First-principles data

Within DFT-r2SCAN, La2CuZn3Ge4 [P-4m2] is found to have a volume-specific absorption cross-section σ_abs/V of a small sphere in H₂O (400–700 nm) of 12 μm²/μm³ and a volume-specific absorption cross-section σ_abs/V of a small sphere in H₂O (700–1350 nm) of 4.3 μm²/μm³.